Relaxed structures from a DFT study of interstitial H near the interface of GeO2 on Ge(110)

They can include metastable forms and reference structures, such as a clean host or a free molecule. Learned potentials proposed many of the starting structures, and made any amorphous part.

A periodic cell (Ge127H5O71, charge -1), relaxed in r2SCAN:
203
Lattice="11.3532 0 0 0 12.0419 0 -0.2367 0.3268 27.2834" pbc="T T T"
Ge 2.788 2.139 0.704
Ge 2.586 6.216 0.683
Ge 8.454 6.157 0.724
Ge 2.678 10.087 0.837
Ge 8.379 10.091 0.802
Ge 1.366 0.148 0.867
Ge 7.087 0.106 0.917
Ge 8.663 1.934 0.932
Ge 7.297 3.979 0.854
Ge 1.328 4.112 0.871
Ge 1.173 8.174 1.004
Ge 7.003 8.103 1.106
H 2.969 4.366 2.638
Ge 4.288 2.083 2.7
Ge 3.968 5.708 2.691
Ge 5.791 4.032 2.804
Ge 9.858 6.102 2.811
Ge 4.225 10.016 2.814
Ge 9.82 10.138 2.827
Ge 5.585 12.062 2.828
Ge -0.005 0.047 2.908
Ge 9.998 2.088 2.941
Ge -0.022 4.133 2.916
Ge 5.509 7.897 3.012
Ge 11.225 8.133 3.022
Ge 2.825 2.116 4.733
Ge 7.027 0.081 4.828
Ge 2.805 6.126 4.846
Ge 2.822 10.108 4.834
Ge 1.435 0.077 4.877
Ge 8.472 2.082 4.862
Ge 1.403 4.121 4.889
Ge 7.079 4.107 4.873
Ge 8.463 6.131 4.856
Ge 1.383 8.124 4.935
Ge 7.03 8.13 4.912
Ge 8.452 10.136 4.86
Ge 5.624 0.097 6.832
Ge 4.203 2.101 6.79
Ge 4.23 10.108 6.85
Ge 9.893 10.13 6.85
Ge -0.022 0.088 6.86
Ge 9.901 2.086 6.858
Ge -0.04 4.097 6.871
Ge 5.633 4.107 6.852
Ge 4.236 6.133 6.85
Ge 9.9 6.108 6.864
Ge -0.05 8.122 6.91
Ge 5.671 8.12 6.948
Ge 2.782 2.107 8.809
Ge 2.793 10.12 8.842
Ge 7.065 12.137 8.816
Ge 8.486 2.1 8.853
Ge 1.373 4.123 8.878
Ge 7.066 4.106 8.851
Ge 2.806 6.119 8.853
Ge 8.495 6.112 8.897
Ge 1.375 8.11 8.895
Ge 8.481 10.125 8.862
Ge 1.376 12.131 8.871
Ge 7.073 8.109 8.962
Ge 4.215 2.1 10.798
Ge 9.916 2.132 10.849
Ge 5.63 4.104 10.835
Ge 4.245 10.107 10.814
Ge 5.63 12.131 10.788
Ge -0.032 4.138 10.899
Ge 4.213 6.102 10.873
Ge -0.021 8.118 10.913
Ge 9.902 10.107 10.857
Ge -0.049 12.132 10.877
Ge 9.864 6.125 10.958
Ge 5.645 8.105 10.982
Ge 7.157 12.137 12.688
Ge 2.79 2.078 12.794
Ge 8.465 2.138 12.81
Ge 2.916 10.15 12.842
Ge 1.42 12.089 12.84
Ge 1.367 4.085 12.918
Ge 6.948 4.105 12.891
Ge 2.808 6.104 12.892
Ge 1.462 8.146 12.884
Ge 8.492 10.085 12.854
Ge 8.378 6.117 12.977
Ge 6.985 8.153 13.087
Ge 5.868 0.265 14.697
Ge 9.862 1.95 14.805
Ge 4.195 2.037 14.788
Ge -0.031 8.076 14.818
Ge 9.895 10.044 14.841
Ge 4.365 10.377 14.847
Ge -0.051 12.015 14.792
Ge 11.193 4.014 14.872
Ge 5.455 4.142 14.89
Ge 9.903 6.09 14.915
Ge 4.151 6.241 14.962
Ge 5.522 8.26 15.2
O 7.026 0.365 16.094
O 3.083 1.639 16.132
O 6.765 3.967 16.095
H 9.009 10.032 16.088
O 3.126 10.697 16.073
O 3.004 6.209 16.33
O 0.84 4.075 16.352
O 0.806 8.144 16.395
O 0.768 11.958 16.375
O 9.091 6.375 16.493
Ge 8.469 1.238 16.674
Ge 2.463 12.161 16.745
O 6.134 8.161 16.887
H 6.333 11.442 17.218
Ge 2.035 7.304 17.28
O 5.619 10.904 17.626
O 11.126 1.93 17.767
Ge 6.921 3.709 17.814
O 9.218 12.066 17.752
O 8.022 2.378 17.94
Ge 0.244 3.586 17.92
O 2.949 8.562 18.06
Ge 9.149 5.835 18.152
Ge 6.103 9.346 18.208
O 2.739 0.23 18.457
O 10.262 4.546 18.473
O 7.567 5.161 18.529
O 1.3 6.338 18.536
O 5.434 3.206 18.581
Ge 10.414 0.722 18.826
O 7.726 9.303 18.866
O 1.553 3.603 19.059
O 9.488 7.139 19.275
O 3.833 5.297 19.446
O 0.145 11.52 19.392
Ge 2.092 5.172 19.585
O 5.088 9.082 19.607
Ge 3.373 8.887 19.726
Ge 1.828 11.719 19.837
Ge 4.796 3.956 20.025
Ge 8.263 8.133 20.041
O 9.887 1.648 20.195
O 6.92 7.098 20.442
O 2.451 10.198 20.404
O 3.12 7.606 20.869
O 3.664 3.066 20.987
O 6.163 4.366 21.019
O 1.941 0.835 21.131
O 1.485 5.412 21.196
O 7.514 0.7 21.326
O 8.771 8.966 21.498
O 4.674 0.489 21.629
Ge 8.983 1.579 21.663
Ge 6.676 5.897 21.66
Ge 3.34 1.588 21.848
Ge 1.937 6.92 21.942
O 8.646 3.218 22.078
O 0.507 7.905 22.119
O 6.268 10.377 22.212
Ge 6.221 12.129 22.328
O 5.328 6.509 22.597
O 8.084 5.733 22.694
Ge 7.704 9.537 22.786
O -0.05 10.541 22.931
O 9.99 0.999 22.96
O 2.881 1.892 23.501
Ge 8.618 4.248 23.472
O 2.645 6.493 23.476
Ge 0.199 8.925 23.5
O 8.514 10.778 23.681
Ge 10.089 11.506 23.749
O 7.216 8.26 23.846
O 6.36 0.769 23.934
Ge 5.729 7.366 24.055
O 10.202 4.485 24.162
O 4.553 3.915 24.353
O 10.111 8.401 24.38
O 4.436 8.438 24.563
O 1.554 8.793 24.625
O 7.432 3.744 24.658
Ge 3.055 3.096 24.765
O 1.736 4.258 24.794
Ge 2.013 7.111 24.972
H 3.97 12.278 25.003
O 0.212 2.105 25.157
Ge 0.065 3.857 25.255
Ge 5.94 4.458 25.259
O 6.108 6.194 25.28
Ge 5.439 12.194 25.317
O 0.428 6.434 25.45
O 10.527 11.605 25.422
O 5.979 10.53 25.587
Ge 10.426 7.503 25.863
Ge 4.752 9.362 26.035
O 3.232 2.303 26.317
O 3.073 6.814 26.317
Ge 10.887 1.011 26.368
O 9.069 6.577 26.411
O 3.364 10.271 26.578
O 5.925 0.992 26.762
O 9.348 1.791 26.752
H 9.01 10.37 26.835
O 5.747 4.052 26.933
O 11.101 4.218 26.941
O 10.923 8.62 27.111
O 5.402 8.29 27.218

A periodic cell (Ge127H5O71, charge -1), relaxed in r2SCAN:
203
Lattice="11.3532 0 0 0 12.0419 0 -0.2367 0.3268 27.2834" pbc="T T T"
H 4.069 3.728 0.253
Ge 3.1 2.542 0.585
Ge 8.474 6.132 0.769
Ge 2.549 6.19 0.798
Ge 8.374 10.136 0.818
Ge 2.608 10.172 0.796
Ge 7.027 0.125 0.946
Ge 1.523 0.378 0.856
Ge 7.306 3.964 0.88
Ge 1.245 4.085 0.922
Ge 8.655 1.917 0.997
Ge 1.189 8.203 1.048
Ge 7.059 8.109 1.065
Ge 4.211 6.095 2.715
Ge 0.057 0.04 2.846
Ge 4.22 2.124 2.776
Ge 5.71 4.09 2.807
Ge 4.13 10.1 2.806
Ge 9.821 10.172 2.84
Ge 5.546 0.071 2.874
Ge 9.863 6.118 2.855
Ge 9.999 2.034 2.994
Ge 11.279 4.113 2.963
Ge 5.595 8.116 2.996
Ge 11.214 8.157 3.044
Ge 2.798 2.087 4.802
Ge 2.822 6.099 4.796
Ge 6.998 0.087 4.862
Ge 8.444 2.083 4.881
Ge 1.397 4.105 4.903
Ge 7.045 4.113 4.861
Ge 8.447 6.12 4.876
Ge 1.382 8.102 4.941
Ge 2.802 10.102 4.873
Ge 8.437 10.147 4.865
Ge 1.395 12.099 4.886
Ge 7.031 8.124 4.973
Ge 4.19 2.097 6.836
Ge 4.215 6.107 6.843
Ge -0.05 0.083 6.871
Ge 5.608 0.093 6.868
Ge 9.886 2.093 6.868
Ge -0.046 4.107 6.889
Ge 5.629 4.097 6.863
Ge 9.884 6.108 6.886
Ge -0.049 8.107 6.919
Ge 4.214 10.108 6.878
Ge 9.88 10.116 6.857
Ge 5.631 8.109 6.976
Ge 2.766 2.098 8.843
Ge 7.065 12.13 8.836
Ge 8.483 2.097 8.869
Ge 1.36 4.117 8.902
Ge 7.059 4.098 8.865
Ge 2.794 6.11 8.857
Ge 8.485 6.104 8.919
Ge 1.362 8.1 8.913
Ge 2.775 10.114 8.862
Ge 8.472 10.11 8.872
Ge 1.355 12.124 8.882
Ge 7.059 8.096 8.977
Ge 4.207 2.088 10.821
Ge 5.62 4.096 10.845
Ge 4.239 10.1 10.823
Ge 5.627 12.122 10.805
Ge 9.909 2.124 10.865
Ge -0.042 4.132 10.922
Ge 4.206 6.094 10.877
Ge -0.027 8.107 10.935
Ge 9.893 10.094 10.869
Ge -0.06 12.12 10.893
Ge 9.855 6.117 10.979
Ge 5.636 8.096 10.998
Ge 7.157 12.124 12.702
Ge 2.783 2.069 12.813
Ge 8.459 2.13 12.822
Ge 1.363 4.078 12.937
Ge 6.941 4.095 12.899
Ge 2.807 6.093 12.902
Ge 1.462 8.136 12.903
Ge 2.918 10.138 12.852
Ge 8.488 10.069 12.868
Ge 1.419 12.076 12.852
Ge 8.373 6.106 12.997
Ge 6.978 8.139 13.105
Ge 5.863 0.253 14.705
Ge 9.865 1.946 14.808
Ge 4.193 2.024 14.801
Ge -0.024 8.066 14.843
Ge -0.056 12.004 14.799
Ge 11.196 4.008 14.896
Ge 5.457 4.127 14.901
Ge 9.905 6.082 14.932
Ge 9.894 10.03 14.853
Ge 4.371 10.357 14.853
Ge 4.146 6.223 14.977
Ge 5.518 8.239 15.22
O 7.017 0.372 16.101
O 3.084 1.615 16.144
O 6.787 3.957 16.085
H 9.003 10.015 16.095
O 3.106 10.665 16.054
O 2.984 6.184 16.332
O 0.837 4.068 16.379
O 0.805 8.127 16.425
O 0.765 11.946 16.38
O 9.101 6.379 16.511
Ge 8.47 1.233 16.669
Ge 2.464 12.131 16.742
O 6.13 8.136 16.907
H 6.331 11.429 17.215
Ge 2.034 7.277 17.304
O 5.611 10.877 17.591
O 9.224 12.043 17.718
O 11.133 1.915 17.77
Ge 6.938 3.702 17.806
O 8.036 2.369 17.943
Ge 0.24 3.573 17.946
O 2.977 8.515 18.083
Ge 9.152 5.834 18.169
Ge 6.101 9.337 18.216
O 2.764 12.21 18.448
O 10.253 4.535 18.488
O 7.567 5.157 18.528
O 5.439 3.206 18.551
O 1.301 6.322 18.569
Ge 10.429 0.672 18.796
O 7.727 9.314 18.87
O 1.538 3.594 19.095
O 9.481 7.138 19.292
O 0.158 11.459 19.337
O 3.836 5.287 19.445
Ge 2.096 5.158 19.619
O 5.092 9.105 19.624
Ge 3.385 8.855 19.752
Ge 1.829 11.667 19.814
Ge 4.811 3.944 20.004
Ge 8.253 8.139 20.049
O 9.895 1.554 20.179
O 6.889 7.114 20.412
O 2.435 10.154 20.413
O 3.68 3.034 20.942
O 3.162 7.589 20.919
O 6.18 4.356 20.998
O 1.934 0.81 21.08
O 1.525 5.401 21.243
O 7.475 0.817 21.38
O 8.764 8.958 21.512
Ge 6.683 5.899 21.624
O 4.665 0.461 21.66
Ge 9.018 1.581 21.661
Ge 3.327 1.565 21.805
O 8.878 3.271 21.987
Ge 1.982 6.903 22.001
O 0.558 7.896 22.177
O 6.307 10.405 22.223
Ge 6.222 12.153 22.369
O 8.134 5.767 22.597
O 5.344 6.471 22.599
Ge 7.715 9.535 22.815
O 9.992 0.956 22.955
O -0.021 10.518 23.003
O 2.804 1.901 23.423
Ge 8.69 4.29 23.375
O 2.677 6.471 23.542
Ge 0.232 8.901 23.566
O 8.543 10.739 23.741
Ge 10.108 11.495 23.8
O 7.205 8.247 23.854
O 6.343 0.752 23.992
Ge 5.738 7.324 24.064
O 10.195 4.612 24.195
O 7.422 3.693 24.419
O 4.55 3.84 24.364
O 10.136 8.358 24.422
O 4.433 8.371 24.597
Ge 3.025 3.041 24.728
O 1.572 8.753 24.709
O 1.743 4.253 24.818
Ge 2.045 7.07 25.05
H 3.93 12.204 24.965
O 0.061 2.165 25.107
Ge 5.996 4.386 25.171
Ge 0.054 3.91 25.259
O 6.127 6.125 25.263
Ge 5.386 12.147 25.336
O 0.45 6.396 25.512
O 10.547 11.638 25.467
O 5.968 10.493 25.596
Ge 10.442 7.465 25.907
Ge 4.753 9.317 26.055
O 3.012 2.094 26.198
Ge 10.904 1.066 26.402
O 9.065 6.562 26.449
O 3.066 6.779 26.428
O 3.379 10.23 26.606
O 5.792 0.932 26.817
O 9.319 1.766 26.82
O 5.963 3.893 26.824
H 9.005 10.433 26.85
O 11.065 4.233 26.962
O 5.451 8.233 27.206
O 10.92 8.573 27.169

A periodic cell (Ge127H5O71, charge -1), relaxed in r2SCAN:
203
Lattice="11.3532 0 0 0 12.0419 0 -0.2367 0.3268 27.2834" pbc="T T T"
H 4.13 4.95 0.074
Ge 2.996 5.891 0.589
Ge 2.723 2.08 0.703
Ge 8.494 6.132 0.738
Ge 2.625 9.96 0.843
Ge 8.393 10.094 0.816
Ge 1.359 0.058 0.863
Ge 7.085 0.105 0.933
Ge 7.288 3.977 0.881
Ge 1.324 4.098 0.883
Ge 8.663 1.936 0.986
Ge 1.314 7.89 1.009
Ge 7.045 8.085 1.053
Ge 4.25 2.121 2.694
Ge 5.58 0.064 2.845
Ge 5.717 4.112 2.82
Ge 4.205 6.098 2.802
Ge 9.886 6.115 2.835
Ge 4.168 10.092 2.82
Ge 9.846 10.106 2.833
Ge -0.015 4.128 2.928
Ge 0.004 12.068 2.915
Ge 10.019 2.071 2.978
Ge 5.619 8.096 3.019
Ge 11.291 8.12 2.993
Ge 7.027 0.077 4.842
Ge 2.826 2.099 4.755
Ge 8.477 2.073 4.883
Ge 1.42 4.112 4.898
Ge 7.057 4.079 4.871
Ge 2.838 6.11 4.862
Ge 8.462 6.092 4.859
Ge 1.385 8.096 4.949
Ge 2.823 10.087 4.876
Ge 8.463 10.126 4.862
Ge 1.433 12.098 4.891
Ge 7.06 8.109 4.981
Ge 4.21 2.091 6.809
Ge 5.633 0.086 6.854
Ge 9.909 2.083 6.875
Ge -0.026 4.096 6.885
Ge 5.643 4.091 6.874
Ge 4.234 6.104 6.885
Ge 9.895 6.093 6.875
Ge -0.044 8.102 6.92
Ge 4.233 10.103 6.881
Ge 9.898 10.117 6.859
Ge -0.023 12.121 6.876
Ge 5.654 8.104 6.983
Ge 2.782 2.093 8.824
Ge 7.076 12.128 8.836
Ge 8.498 2.092 8.875
Ge 1.377 4.112 8.9
Ge 7.073 4.092 8.875
Ge 2.808 6.107 8.885
Ge 8.499 6.098 8.915
Ge 1.372 8.095 8.914
Ge 2.791 10.107 8.867
Ge 8.486 10.112 8.874
Ge 1.374 12.118 8.889
Ge 7.076 8.096 8.984
Ge 4.216 2.088 10.812
Ge 4.246 10.098 10.835
Ge 5.635 12.121 10.805
Ge 9.92 2.122 10.874
Ge -0.029 4.128 10.92
Ge 5.63 4.095 10.854
Ge 4.217 6.094 10.9
Ge -0.017 8.107 10.935
Ge 9.905 10.096 10.874
Ge -0.047 12.12 10.898
Ge 9.867 6.114 10.977
Ge 5.648 8.097 11.006
Ge 7.159 12.129 12.709
Ge 2.791 2.067 12.807
Ge 8.465 2.13 12.832
Ge 1.37 4.075 12.94
Ge 6.948 4.096 12.91
Ge 2.812 6.092 12.917
Ge 1.467 8.136 12.905
Ge 2.922 10.14 12.866
Ge 8.495 10.078 12.871
Ge 1.423 12.078 12.861
Ge 8.379 6.107 12.994
Ge 6.988 8.146 13.11
Ge 5.869 0.259 14.717
Ge 9.86 1.945 14.827
Ge 4.198 2.032 14.799
Ge -0.031 8.067 14.833
Ge -0.052 12.011 14.813
Ge 11.197 4.005 14.896
Ge 5.459 4.133 14.911
Ge 9.904 6.08 14.93
Ge 9.898 10.037 14.857
Ge 4.369 10.37 14.872
Ge 4.153 6.233 14.986
Ge 5.524 8.25 15.222
O 7.019 0.369 16.117
O 3.083 1.639 16.141
O 6.767 3.944 16.115
H 9.008 10.02 16.101
O 3.112 10.698 16.076
O 0.838 4.068 16.379
O 3.005 6.205 16.352
O 0.797 8.129 16.412
O 0.766 11.968 16.396
O 9.089 6.368 16.504
Ge 8.465 1.238 16.696
Ge 2.464 12.163 16.761
O 6.137 8.144 16.907
H 6.323 11.432 17.236
Ge 2.032 7.3 17.299
O 5.605 10.881 17.617
O 11.115 1.931 17.793
Ge 6.918 3.701 17.838
O 9.219 12.055 17.756
Ge 0.243 3.584 17.949
O 8.02 2.37 17.971
O 2.938 8.573 18.064
Ge 9.146 5.835 18.166
Ge 6.098 9.334 18.224
O 2.752 0.236 18.468
O 10.258 4.547 18.494
O 7.564 5.16 18.54
O 5.425 3.204 18.598
O 1.3 6.333 18.554
Ge 10.419 0.697 18.833
O 7.722 9.317 18.88
O 1.551 3.604 19.087
O 9.487 7.148 19.278
O 0.165 11.499 19.373
O 3.83 5.292 19.478
Ge 2.088 5.176 19.617
O 5.079 9.069 19.618
Ge 3.361 8.891 19.732
Ge 1.835 11.726 19.846
Ge 4.795 3.949 20.049
Ge 8.266 8.144 20.05
O 9.896 1.577 20.228
O 6.917 7.11 20.434
O 2.464 10.213 20.423
O 3.065 7.602 20.85
O 3.671 3.067 21.026
O 6.183 4.362 21.015
O 1.923 0.851 21.134
O 1.459 5.418 21.22
O 7.454 0.775 21.355
O 8.77 8.978 21.509
Ge 6.688 5.901 21.646
O 4.639 0.471 21.661
Ge 8.953 1.609 21.668
Ge 3.32 1.587 21.877
Ge 1.88 6.947 21.944
O 8.723 3.287 21.997
O 0.43 7.916 22.083
O 6.264 10.381 22.188
Ge 6.194 12.13 22.355
O 5.327 6.484 22.584
O 8.111 5.768 22.664
Ge 7.685 9.538 22.792
O -0.177 10.584 22.862
O 9.886 1.063 23.035
Ge 8.663 4.279 23.42
Ge 0.108 8.974 23.437
O 2.847 1.886 23.526
O 2.617 6.575 23.477
O 8.452 10.791 23.71
O 7.214 8.235 23.826
Ge 10.017 11.543 23.763
O 6.32 0.734 23.973
Ge 5.72 7.353 24.038
O 10.229 4.502 24.153
O 4.574 3.863 24.353
O 10.075 8.456 24.409
O 4.46 8.473 24.507
O 1.503 8.932 24.506
O 7.455 3.74 24.565
Ge 3.064 3.082 24.794
O 1.775 4.275 24.835
Ge 1.981 7.283 24.938
H 3.944 12.236 25.044
O 0.225 2.148 25.219
Ge 5.977 4.428 25.22
Ge 0.09 3.906 25.265
O 6.069 6.172 25.27
O 0.435 6.483 25.346
O 10.499 11.637 25.423
Ge 5.412 12.137 25.357
O 5.957 10.481 25.646
Ge 10.44 7.515 25.86
Ge 4.711 9.297 26.051
O 3.242 2.29 26.346
O 2.989 7.272 26.327
Ge 10.879 1.026 26.391
O 9.068 6.597 26.409
O 3.394 10.283 26.632
O 5.921 0.962 26.78
O 9.361 1.836 26.801
O 5.856 3.957 26.881
O 11.11 4.335 26.939
H 9.031 10.373 26.853
O 5.422 8.223 27.211
O 11.023 8.529 27.152

A periodic cell (Ge127H5O71, charge +1), relaxed in r2SCAN:
203
Lattice="11.3532 0 0 0 12.0419 0 -0.2367 0.3268 27.2834" pbc="T T T"
Ge 2.812 2.102 0.681
Ge 1.244 3.976 0.832
Ge 8.46 6.13 0.765
Ge 2.673 10.071 0.849
Ge 8.39 10.139 0.817
Ge 1.354 0.131 0.854
Ge 7.051 0.124 0.934
Ge 8.663 1.92 0.925
Ge 7.268 3.966 0.867
Ge 1.071 8.241 0.987
Ge 7.087 8.112 1.093
H 3.46 6.127 1.677
Ge 4.255 2.127 2.729
Ge 9.87 6.096 2.834
Ge 4.176 10.1 2.85
Ge 9.823 10.148 2.847
Ge 0.008 0.043 2.918
Ge 5.581 0.077 2.857
Ge 10.003 2.078 2.938
Ge -0.01 4.129 2.934
Ge 5.771 4.066 2.853
Ge 4.35 6.08 2.951
Ge 5.656 8.135 3.037
Ge 11.219 8.129 3.051
Ge 2.823 2.099 4.776
Ge 1.425 0.067 4.899
Ge 7.027 0.089 4.856
Ge 8.492 2.074 4.878
Ge 1.42 4.104 4.906
Ge 7.079 4.077 4.908
Ge 2.844 6.093 4.892
Ge 8.47 6.096 4.875
Ge 1.4 8.095 4.944
Ge 2.81 10.099 4.887
Ge 8.466 10.15 4.886
Ge 7.083 8.126 5.003
Ge 4.214 2.094 6.824
Ge -0.018 0.084 6.889
Ge 5.634 0.093 6.863
Ge 9.916 2.082 6.874
Ge -0.03 4.099 6.891
Ge 5.648 4.09 6.894
Ge 4.245 6.105 6.906
Ge 9.902 6.099 6.888
Ge -0.035 8.103 6.921
Ge 4.24 10.107 6.884
Ge 9.911 10.121 6.87
Ge 5.66 8.108 6.991
Ge 2.784 2.095 8.834
Ge 7.083 12.126 8.837
Ge 8.5 2.091 8.871
Ge 1.382 4.114 8.9
Ge 7.081 4.092 8.886
Ge 2.81 6.108 8.894
Ge 8.5 6.101 8.923
Ge 1.38 8.097 8.915
Ge 2.795 10.108 8.869
Ge 8.492 10.111 8.88
Ge 1.383 12.119 8.894
Ge 7.081 8.098 8.991
Ge 4.224 2.087 10.816
Ge 4.252 10.095 10.834
Ge 5.636 12.118 10.8
Ge 9.928 2.121 10.864
Ge -0.028 4.129 10.915
Ge 5.634 4.092 10.859
Ge 4.225 6.092 10.901
Ge -0.017 8.107 10.932
Ge 9.909 10.096 10.876
Ge -0.045 12.119 10.897
Ge 9.87 6.115 10.981
Ge 5.651 8.096 11.007
Ge 7.162 12.125 12.695
Ge 2.795 2.066 12.807
Ge 8.467 2.123 12.816
Ge 1.379 4.075 12.926
Ge 6.956 4.091 12.909
Ge 2.817 6.095 12.912
Ge 1.466 8.132 12.9
Ge 2.918 10.136 12.86
Ge 8.495 10.074 12.869
Ge 1.43 12.076 12.852
Ge 8.376 6.107 12.995
Ge 6.989 8.145 13.109
Ge 5.864 0.255 14.696
Ge 9.872 1.929 14.798
Ge 4.2 2.031 14.802
Ge -0.036 8.06 14.829
Ge -0.044 11.996 14.799
Ge 11.19 3.998 14.866
Ge 5.464 4.131 14.904
Ge 9.903 6.071 14.928
Ge 9.898 10.031 14.853
Ge 4.367 10.369 14.861
Ge 4.167 6.23 14.978
Ge 5.529 8.258 15.221
O 7.026 0.353 16.086
O 3.087 1.638 16.145
O 6.773 3.97 16.108
H 9.007 10.02 16.096
O 3.142 10.696 16.095
O 0.83 4.06 16.348
O 3.001 6.177 16.328
O 0.805 8.126 16.402
O 0.776 11.944 16.379
O 9.093 6.329 16.51
Ge 8.477 1.212 16.659
Ge 2.468 12.159 16.756
O 6.177 8.191 16.895
H 6.332 11.465 17.225
Ge 2.043 7.286 17.27
O 5.631 10.936 17.667
O 9.211 12.034 17.74
O 11.11 1.903 17.756
Ge 6.943 3.679 17.818
O 8.053 2.358 17.926
Ge 0.243 3.553 17.91
O 2.982 8.544 18.023
Ge 9.167 5.801 18.171
Ge 6.12 9.372 18.218
O 2.722 0.232 18.471
O 10.305 4.542 18.519
O 1.324 6.331 18.545
O 5.468 3.147 18.594
O 7.594 5.111 18.569
Ge 10.398 0.697 18.815
O 7.736 9.325 18.906
O 1.581 3.555 19.017
O 9.491 7.12 19.285
O 3.857 5.257 19.429
O 0.121 11.497 19.401
Ge 2.114 5.122 19.539
O 5.096 9.091 19.61
Ge 3.38 8.886 19.687
Ge 1.804 11.695 19.833
Ge 4.796 3.902 20.01
Ge 8.258 8.11 20.031
O 9.872 1.638 20.18
O 6.91 7.059 20.39
O 2.431 10.169 20.386
O 3.13 7.595 20.826
O 3.65 3.031 20.971
O 1.909 0.794 21.15
O 6.124 4.325 21.063
O 1.512 5.347 21.164
O 7.496 0.715 21.335
O 8.736 8.878 21.543
Ge 8.982 1.577 21.649
Ge 6.665 5.871 21.608
O 4.64 0.458 21.657
Ge 3.306 1.566 21.838
Ge 1.934 6.877 21.85
O 8.669 3.225 22.079
O 0.504 7.841 22.089
O 6.256 10.38 22.235
Ge 6.204 12.138 22.325
O 5.357 6.577 22.569
O 8.009 5.736 22.74
Ge 7.698 9.55 22.79
O 9.99 0.982 22.943
O -0.069 10.488 22.871
O 2.685 6.487 23.389
Ge 0.227 8.883 23.447
O 2.856 1.902 23.494
Ge 8.59 4.242 23.473
O 8.525 10.77 23.687
Ge 10.109 11.481 23.71
O 6.341 0.792 23.934
Ge 5.855 7.3 24.047
O 7.202 8.363 23.98
O 10.159 4.515 24.203
O 4.505 3.957 24.356
O 10.186 8.338 24.37
O 1.658 8.922 24.507
O 4.42 8.354 24.612
Ge 3.01 3.113 24.744
O 7.41 3.709 24.66
Ge 2.713 7.557 24.726
O 1.664 4.244 24.823
H 3.93 12.267 24.995
O 0.164 2.028 25.107
Ge 0.006 3.766 25.227
Ge 5.918 4.408 25.266
O 6.095 6.155 25.304
Ge 5.404 12.223 25.294
O 10.563 11.537 25.386
O 5.967 10.541 25.509
O 0.463 6.572 25.802
Ge 10.389 7.607 25.946
Ge 4.824 9.395 26.102
Ge 10.865 0.943 26.343
O 3.232 2.314 26.294
O 3.053 6.843 26.269
O 9.008 6.674 26.438
O 3.356 10.176 26.581
O 5.855 0.961 26.782
O 9.307 1.676 26.751
H 8.966 10.463 26.817
O 5.725 4.026 26.945
O 11.009 4.055 26.934
Ge 1.587 6.499 27.247
O 5.514 8.252 27.167
O 10.779 8.828 27.151
